Calculated properties

With r2SCAN, we obtain for monoclinic SnPd₆Sr₂ (space group #12) a nearest-neighbour bond length d(Pd–Sn) of 2.63 Å and a nearest-neighbour bond length d(Sr–Pd) of 3.05 Å.